Computed values

amorphous-phase InGaZnO<sub>4</sub>, O atom (bonded to 1 In, 1 Ga and 1 Zn; 2.93 Å from the defect) at an O vacancy (charge 0; the missing O was bonded to 3 In and 1 Zn; nearest metals In at 1.3 Å, In at 2.1 Å, Zn at 2.2 Å, In at 2.9 Å and Ga at 3.0 Å) by HSE06 on r²SCAN geometries (remark: such values missed their lab check; a learned potential made the glass) -> quadrupole coupling C_Q of ¹⁷O 5.07 MHz